crystal  case  theory  remark  P_⊥(mid-film)/P_⊥(bulk) [%]
MFM capacitor at V = 0 (film: Pca21 ZrO2 (001), both electrodes: Mo (110))  8 cation planes thick, bcc Mo strained to fit the film, abrupt single-domain model, polarization counted from cubic fluorite, with 1/2 O added and 1/2 H added for each outermost cation at its top interface, polarized toward the top interface  r²SCAN+rVV10  not checked against measurements  97
MFM capacitor at V = 0 (film: Pca21 ZrO2 (001), both electrodes: W (110))  8 cation planes, body-centred cubic W strained to fit the film, ideally sharp interfaces, monodomain, P taken relative to cubic fluorite, top interface with 1/2 F added and 1/2 O removed per outermost cation, P toward the top interface  r²SCAN+rVV10  not checked against measurements  98
short-circuited Pt(001)/BaTiO3(001)/Pt(001) capacitor with a tetragonal P4mm film  BaO-terminated film, 17 cation planes, fcc Pt electrodes clamped to the film lattice, abrupt monodomain model, top interface with a full layer of Pb on the outermost cation sites, polarization pointing into the top interface  r²SCAN+rVV10  not checked against measurements  96
short-circuited metal-insulator-metal stack (metal: Ag(111), insulator: wurtzite ZnO(0001))  thickness = 8 cation planes, misfit strain applied to the fcc Ag electrodes, abrupt interfaces and a single domain assumed  r²SCAN+rVV10  not checked against measurements; a band edge is near the Fermi level in r2SCAN+rVV10, so carriers may spill into the film  99